At the r²SCAN+rVV10 with HSE06 band edges level, Nb on In's site in zinc-blende InAs [F-43m] (remark: spin-orbit coupling matters here, and is left out; less sure for a partly filled d or f shell; this method missed its lab check) shows a transition level above valence band (+1/0) of 0.40 eV and a transition level below conduction band (+1/0) of 0.02 eV.